Calculated properties

## wurtzite Al0.75Sc0.25N with Mg on 2.08% of the cation sites and Si on 2.08% of the cation sites, stress-free, one quasi-random Al34Sc12SiMgN48 cell, uniform polarization reversal through the layered hexagonal structure
r2SCAN meta-GGA results
remark: the same calculation in r2SCAN+rVV10 missed its lab check; real films switch at far lower fields
intrinsic E$_{c}$ from the steepest slope of the path (forward): 18.7 MV/cm
E$_{c}$ (intrinsic, max. path slope, backward): 17.9 MV/cm

## GaN(10$\bar{1}$0) with 6.1 × 10¹⁴ NH$_{2}$ cm⁻² replaced by Br, starting from one NH$_{2}$ per top Ga and one H per top N, reaction NH2(surface) + 1/2 Br2(g) → Br(surface) + 1/2 N2(g) + H2(g), 0.99 nm² cell
r²SCAN+rVV10 results
remark: not checked against measurements
average reaction energy from zero to this coverage: -0.41 eV

## O-adsorbed Nb(110) (θ = 9.8 O/nm², initially adsorbate-free surface), reaction 1/2 O2(g) → O(surface), 0.92 nm² cell
RPBE//r²SCAN+rVV10 results
remark: r2SCAN+rVV10 missed its lab check
average reaction energy from zero to this coverage: -4.21 eV
ΔE$_{r}$ averaged over the coverage interval starting at 6.5 nm⁻² and ending at this coverage: -3.82 eV

## α-cristobalite SiO$_{2}$(101) with a single-silanol density of 4.9 nm⁻², band of the O-H stretch of hydrogen-bonded OH bonded to Si and Zr (one mode per cell) at the reacting site after the step O-SiMe3* + ZrCl4 → O-ZrCl3* + SiMe3Cl (earlier: SiMe3(NMe2) binds at O-H and loses NMe2 as HNMe2), 1.6 nm² cell
rev-vdW-DF2 results
remark: the product may have lower forms
mean bond length ⟨r⟩ of the stretching bonds: 0.988 Å

## OH- and H-passivated Si(100)-2×1 (one of each per dimer, OH lining one side of the row and H the other), C atom (in a molecule with no bond to the surface; bonded to 3 H and C) of intact adsorbed EtCOOH, coverage 0.85 per nm²
PBEsol ΔSCF on r²SCAN+rVV10 geometries results
remark: the surface is metastable, as it has a lower form; at best metastable, as a reacted form is lower
BE(C 1s) relative to E$_{vac}$ of the surface prior to adsorption (single-line experimental calibration): 289.87 eV

## ZrSiO$_{4}$ (space group No. 141), Sr$_{Si}$
r²SCAN with HSE06 band edges results
remark: a further charge may be stable
maximum stable charge state, q$_{max}$: 0.00 e
lowest stable charge state: -2 e

## bare TiO$_{2}$-terminated tetragonal SrTiO$_{3}$(001), etch step CHF3(g) → CHF2 (on 1 O and 1 Ti) + F (on 1 Ti) (CHF3 breaking its C-F bond), 1.21 nm² cell
transition-state theory on r²SCAN+rVV10 results
remark: not checked against measurements
log10 of the rate per empty site in s⁻¹ for gas-phase reactant at 1 Torr crossing the barrier at 25 °C: -11.7
log10 of the rate per empty site in s⁻¹ for gas-phase reactant at 1 Torr crossing the barrier at 250 °C: -6.2
log10 of the rate per empty site in s⁻¹ for gas-phase reactant at 1 Torr crossing the barrier at 600 °C: -3.0
log10 of the rate constant (s⁻¹) from the adsorbed state at 25 °C: -10.3
log10 of the rate constant (s⁻¹) from the adsorbed state at 250 °C: -0.6
log10 of the rate constant (s⁻¹) from the adsorbed state at 600 °C: 4.6

## interstitial O near the interface of monoclinic HfO2(001) on amorphous SiO2, 0.3 Å into the monoclinic HfO2 from interface 2, bonded to 2 Si at charge +2, bonded to 2 Si at charge -2
HISS results
remark: one site in one model; the defect moves or rebonds away from this site; the same calculation in HSE06 missed its lab check
0/-2 transition energy with respect to the valence-band top of monoclinic HfO$_{2}$: 3.06 eV

## NH$_{3}$ on the (211) surface of rhodium precovered with 9.4 NH species per nm², 1.07 nm² cell
r²SCAN+rVV10//rev-vdW-DF2 results
remark: the same calculation in rev-vdW-DF2 missed its lab check on clean surfaces; the slab's lower magnetic state isn't used; it binds differently on the clean surface
coverage-induced change in adsorption energy from the clean surface (positive if weaker): 0.77 eV

## Ga$_{7}$AlAs$_{8}$ (space group No. 216), Pb$_{Ga}$, an ordered alloy, on the 4a site with 4 As neighbours at a mean 2.46 Å
DD-RSH-CAM results
distance between Pb and its nearest neighbor As in the +1 charge state: 2.64 Å
displacement of Pb from the lattice site in charge state +1: 0.05 Å
distance between Pb and its nearest neighbor As in the 0 charge state: 2.69 Å
displacement of Pb from the lattice site in charge state 0: 0.04 Å
distance between Pb and its nearest neighbor As in the -1 charge state: 2.78 Å
displacement of Pb from the lattice site in charge state -1: 0.59 Å

## B3 AlSb, Mn$_{Al}$, charge -1, 5 unpaired electrons, no free-carrier scattering, 1e20 defects/cm³
r²SCAN + T-matrix and Boltzmann transport results
remark: this method missed its lab check on dopants that give free carriers; the defect's scattering is probably a little low; leaves out scattering by the defect's spin or reorientation
thermal conductivity (lattice part, 200 K): 43.8 W/m·K
thermal conductivity (lattice part, 400 K): 25.0 W/m·K
thermal conductivity (lattice part, 600 K): 17.3 W/m·K

## surface reaction CH$_{3}$CH(CH$_{3}$)OH* → CH$_{3}$CH(CH$_{3}$)O* + H* over Ru(0001) at a chd coverage of 1.9 per nm², 1.59 nm² cell, chd: 1,3-cyclohexadiene
optB88-vdW//rev-vdW-DF2 results
remark: the same calculation in rev-vdW-DF2 missed its lab check on clean surfaces' barriers
forward activation barrier from the adsorbed reactant: 0.59 eV